A sheet of TaS2 (two layers, turned 180°, S over S) was studied in LDA, where its E_vac − EF equals 6.3 eV.